## Sc4Ga3Ge in Pmm2, neutral Sc vacancy (next to 6 Ga and 1 Ge), 32-atom cell
HSE results
electronic density of states near the Fermi level (within about 0.4 eV): 0.536 states/eV per atom

## Hf$_{3}$Mg$_{3}$Zr in P6$_{3}$/m, no. 176
r²SCAN results
unit-cell parameter a: 8.488 angstrom
lattice parameter c: 4.967 angstrom

## AgPd$_{8}$(100) in I4/mmm, no. 139, t$_{film}$ = 8.3 Å
r²SCAN results
work function φ: 4.60 eV

## PtTi$_{4}$Zn in P4/mmm, no. 123
SevenNet-l3i5 (machine-learned potential) results
remark: without LO-TO splitting
highest phonon wavenumber at q = 0 (without LO–TO splitting): 280 cm⁻¹

## Al$_{12}$Nb$_{3}$Ta in P2/m, no. 10, Ge substituting for Al (site 1 of 6), on 1 of 24 sublattice sites
r2SCAN-L results
remark: doubtful: it includes the strain energy of another functional's geometry
substitution energy E$_{sub}$: 0.84 eV

## O$_{6}$SnTi$_{2}$(10$\bar{1}$0) in P$\bar{3}$1m, no. 162, t$_{film}$ = 13.0 Å
GGA-PBEsol results
IP: 6.54 eV

## hexagonal YGaO3 in P63cm, Hf substituting for Y (site 1 of 2), 1 in 6
SevenNet-0 (machine-learned potential) results
substitution energy E$_{sub}$: 0.16 eV

## HfIn$_{2}$MgO$_{6}$ in R3, no. 146, Si substituting for In (site 1 of 2), on 1 of 8 sublattice sites
r2SCAN+SOC results
substitution energy E$_{sub}$: -0.09 eV

## Ag$_{4}$Cu in I4/mmm, no. 139, neutral Cu on the Ag site (next to 8 Ag and 4 Cu), in the copper-rich limit, using a cell of 25 atoms
r²SCAN results
formation energy: 0.29 eV

## La5LuO9 in P3m1, neutral O vacancy (site 1 of 9), 45-atom cell, from the pure elements
SevenNet-l3i5 (machine-learned potential) results
formation energy: 5.78 eV

## MnMo$_{2}$V$_{6}$ in C2/m, no. 12
GGA-PBEsol results
remark: without LO-TO splitting
highest phonon wavenumber at q = 0 (without LO–TO splitting): 306 cm⁻¹

## GeNi$_{6}$Pt in P$\bar{6}$m2, no. 187, neutral interstitial N, 24-atom supercell, elemental reference states
r²SCAN results
formation energy: 0.40 eV

## Ge$_{3}$La$_{2}$O$_{2}$Sc$_{4}$ in I4/mmm, no. 139
GGA-PBEsol results
remark: doubtful: it relaxed to a cell whose proportions differ from the given one's by over 8%
electronic density of states near the Fermi level (within about 0.4 eV): 0.578 states/eV per atom

## D022 NbAl3 in I4/mmm, Cu substituting for Al (site 2 of 2), 1 in 27
AM05 results
electronic density of states near the Fermi level (within about 0.4 eV): 0.259 states/eV per atom

## Mo$_{4}$SSe$_{6}$Te in Pm, no. 6
r2SCAN0 results
calculated largest energy gap near the Fermi level: 1.871 eV
calculated HOMO-LUMO gap: 1.871 eV

## TiWNi2Si2 in P21/m, (010) surface, 7.2 Å film
PET-OMat-S (machine-learned potential) results
E$_{surf}$: 2.53 J m-2

## AsLaP in P2$_{1}$/c, no. 14
GGA-PBEsol results
bulk modulus: 69 GPa

## Hf$_{2}$Se$_{10}$Sn$_{3}$ in C2/m, no. 12, isolated sheet, thickness 1 layer
rVV10 results
formation enthalpy: -0.55 eV atom⁻¹

## YCo2Ga2 in I4/mmm, (100) surface, 8.0 Å film
GGA-PBEsol results
electronic density of states near the Fermi level (within about 0.2 eV): 1.137 states/eV per atom

## FSeTl$_{3}$(010) in P2$_{1}$/m, no. 11, t$_{film}$ = 8.4 Å
DFT-LDA results
electron affinity: 3.03 eV

## Hf$_{5}$MgN$_{6}$ in C2/m, no. 12
PET-OMAD-S (machine-learned potential) results
bulk modulus: 231 GPa

## IrSnU(10$\bar{1}$0) in P$\bar{6}$2m, no. 189, t$_{film}$ = 18.9 Å
PET-OMat-S (machine-learned potential) results
E$_{surf}$: 1.24 J m-2

## Cl$_{6}$Cs$_{2}$TiTl in Fm$\bar{3}$m, no. 225, Zr substituting for Ti, on 1 of 4 sublattice sites
r²SCAN results
unit-cell parameter a: 11.03 angstrom
average bond length at the dopant site (6 nearest neighbors): 2.463 angstrom
ΔV$_{atom}$/V$_{atom}$: 2.917 %

## FeNaP in P4/nmm, no. 129
PBEsol+DMFT results
maximum PM-phase persistent d-shell moment: 0.207 μ_B
largest instantaneous d-shell magnetic moment: 1.712 μ_B
mass enhancement factor: 1.373